Calculated properties

HfO2 (Pca21), Ta on Hf's site
functional: DD-RSH-CAM
remark: a further charge may be stable; this method missed its lab check
highest stable charge: 1 e
lowest stable charge: -5 e

MgO (Fm-3m), interstitial Co
functional: r2SCAN with HSE06 band edges
remark: a lower state may be missing; a further charge may be stable
highest stable charge: 3 e
lowest stable charge: -1 e